Computed values

[r2SCAN] EuIrGe2 (space group Cmcm): magnetization M = 0.00 μ_B/atom